At the r2SCAN+U, by a search for non-collinear orders level, Na2Mn3SiO6 in P31m shows a M_tot (noncollinear) of 0.00 μB per formula unit.
At the r2SCAN level, Cd2Sc2O5 in Cm shows a mass per unit volume of 5.61 g/cm^3, an energy relative to competing phases of 42 meV per atom and a cohesive energy of the solid of 5.37 eV per atom.
At the r2SCAN level, SrCoSb2S5 in C2/c shows a formation energy from the elements of -0.74 eV per atom.
According to r2SCAN, CuAl3O5 in P-1 has a formation energy from the elements of -2.82 eV per atom.
According to BEEF-vdW, SrLa2NiTe5 in Cm (compare: mixture) has a BEEF-vdW formation energy of -1.223 eV per atom, a BEEF-vdW ensemble standard deviation of the formation energy of 0.105 eV per atom, an ensemble spread of the energy of decomposition into competing phases of 16 meV per atom and a proportion of ensemble members predicting it to be more stable than the competing-phase mixture of 0.00 %.
At the r2SCAN level, B2 MgAu(110) in Pm-3m shows a surface energy per unit area of 0.92 J m⁻².
According to r2SCAN+rVV10, the (510) surface of Zn2SnSb2 in C2/m has a workfunction of 4.25 eV.
At the r2SCAN+rVV10 level, Ag2S in Cmcm shows a mass per unit volume of 7.09 g/cm^3 and a cohesive energy of the solid of 3.25 eV per atom. In the lab, Ag2S (P21/c) shows a cohesive energy of 3.03 eV per atom (heats of formation). In the lab, Ag2S (acanthite, P21/c) shows a density of 7.2 g/cm³ (printed as specific gravity).
At the r2SCAN level, Co6B in P2/c shows a cell volume per atom of 9.9 Å^3/atom.
At the PET-MAD, harmonic, on a structure that the potential relaxed and DFT didn't level, Ga5C4 in P-1 shows a lowest zone-center optical phonon frequency (MLIP, imaginary shown as negative) of -35 cm-1, an ω_max(Γ) (MLIP, no LO-TO splitting) of 1515 cm-1, a minimum phonon frequency over cell-doubling q-points with a machine-learned interatomic potential (negative values denote imaginary frequencies) of -35 cm-1 and an upper limit of the phonon spectrum predicted by an ML potential of 1539 cm-1.
At the r2SCAN+U level, AlMoO3 in R-3 shows a shear modulus of elasticity of 111 GPa and a Young's modulus of 287 GPa.
According to r2SCAN, YScMnNiIr in P4/nmm (remark: the magnetic order is undecided) has a largest atomic magnetic moment of 3.79 μB, a volume magnetization μ0M of 0.58 T, a modulus of the electron spin polarization P(EF) of 14 % and a lowest energy among non-FM spin configurations, referenced to FM of 0.0 meV per magnetic atom.